Computed values

Compound  System  Functional  Remark  gas-phase electronic energy component of the Gibbs free energy of activation at 25 °C [kJ/mol]  Continuum solvation contribution to the Gibbs energy of activation at 25 °C [kJ/mol]  ΔZPE‡ at 25 °C [kJ/mol]  ΔH‡_thermal (25 °C, excl. ZPE) [kJ/mol]  -TΔS term in the Gibbs free energy barrier at 25 °C [kJ/mol]
HCl-assisted oxidation by H2O2 in water of the Si-Ge bond in a SiH2(OH)-GeH3 cluster representing SiGe  nonconcerted oxidation, 3 additional explicit H₂O, 1 M preformed etchant complex  ωB97M-V/SMD//B3LYP-D4  this method missed its lab check; ωB97M-V's barriers for Ge and SiGe are far above those from measured etch rates  0.4  34.5  -0.3  -0.6  51.7
aqueous-phase B–N bond cleavage of B(NH2)2–NHB(NH2)2 via acid hydrolysis with the H3O⁺ cation (cluster model of boron nitride)  3 added explicit waters, c(etchant) = 1 mol/L, along the associative path  ωB97M-V/SMD//B3LYP-D4  this method missed its lab check; probably overstates the barrier, as another protonated group would leave first  66.5  -8.7  -6.4  -0.2  -0.9
hydrolytic cleavage of the scandium–oxygen bond of the Sc2O3 model compound Sc(OH)2(H2O)-OSc(OH)2(H2O) by H3O⁺ in aqueous acid  explicit solvation by 3 extra waters, 1 molar etchant, hydrolytic mechanism  ωB97M-V/SMD//B3LYP-D4  this method missed its lab check; the metal has fewer neighbors than in many solids, so may react far more easily than its film; the metal may hold too few waters; ωB97M-V's barriers on metals are below measured ones; forms with a further bridge, which can be much lower, were left out  28.8  16.4  -0.8  -4.9  10.4
breaking of the Mo-O bond in a cluster model of MoO3, MoO2(OH)-OMoO2OH, on reaction with OH⁻ in the aqueous phase  explicit solvation by 4 extra waters, 1 molar etchant, hydrolytic mechanism  ωB97M-V/SMD//B3LYP-D4  this method missed its lab check; the metal has fewer neighbors than in many solids, so may react far more easily than its film; the metal may hold too few waters; ωB97M-V's barriers on metals are below measured ones; forms with a further bridge, which can be much lower, were left out  46.4  -1.4  -6.4  1.2  -1.8